Calculated properties

r²SCAN+D3(BJ)-ATM predicts that Lu substituting for Y in MgYAu4Zn2 (space group R-3m) (1 in 4) has an electronic density of states near the Fermi level (within about 0.4 eV) of 0.343 states/eV per atom.
GGA-PBEsol gives Mg on the Ti site (Mg_Ti) in V3Ti (space group #225) (1/8 substitution) an electronic density of states near the Fermi level (within about 0.4 eV) of 1.665 states/eV per atom.
SevenNet-0 (machine-learned potential) gives Co3Fe6Y2Lu (space group #166) a bulk elastic modulus of 96 GPa.
HSE gives the (11-20) surface of KGeO6I (space group P312) (7.6 Å film) a calculated energy band gap of 2.79 eV.
HISS predicts that the (100) surface of Bi2S2Se (space group Immm) (12.2 Å film) (remark: doubtful: the cells may differ in a second way, such as a distortion that only some of them made, so their differences needn't come from the stated change) has a calculated minimum vertical band gap of 2.121 eV.
r²SCAN+SOC gives Ti10Ga6C (space group P-31m) an E_f of -0.60 eV/atom.
optB88-vdW predicts that the (010) face of SrS2 (space group #15) (slab thickness = 11.2 Å) (remark: doubtful: it includes the strain energy of another functional's geometry) has a surface formation energy of 0.93 J/m2.
r²SCAN+SOC predicts that the (110) surface of CeSi2 (space group I41/amd) (10.0 Å film) has an electron work function of 3.65 eV.
GGA-PBEsol gives InPt2Ca2 (space group #15) an electronic density of states near the Fermi level (within about 0.4 eV) of 0.382 states/eV per atom, a shear modulus (VRH average) of 31.90 GPa, a Young's modulus E in the Hill approximation of 84.12 GPa, a polycrystalline Poisson's ratio ν (Hill average) of 0.319, an aggregate compressional wave velocity VP of 3.692 km s⁻¹ and a transverse sound velocity vt of the polycrystalline aggregate of 1.905 km s⁻¹.
CAM-B3LYP gives a neutral vacancy on the S sublattice (VS) (site 1 of 2) in ordered GaTe0.375Se0.375S0.25 (space group #8) (periodic cell with 32 atoms) a calculated widest gap in the density of states around EF of 3.509 eV and a calculated electronic gap between occupied and empty levels of 3.509 eV.
rev-vdW-DF2 gives Zn on the Se site (ZnSe) (site 2 of 2) in 3R-GaSe (1/14 substitution) an energy of substitution of 3.19 eV.
MACE-MPA-0 (machine-learned potential) gives As on the S site (AsS) (site 1 of 2) in AgAuS4 (space group #13) (1/16 substitution) an energy of substitution of 0.10 eV.